the reaction CH2N* → CH2* + N* on Al/Ni-terminated NiAl(110); RPBE//rev-vdW-DF2; activation barrier from the adsorbed reactant: 1.92 eV
the reaction Co(acac)2* → Co(acac)* + acac* on Si-terminated CoSi2(111), acac: acetylacetonate; r²SCAN+rVV10//rev-vdW-DF2 (remark: the same calculation in rev-vdW-DF2 missed its lab check; may be bound too weakly, as this method favours another spin; DFT didn't follow the whole path); activation barrier from the adsorbed reactant: 0.54 eV; energy of the transition state relative to the gas-phase reactant: -1.63 eV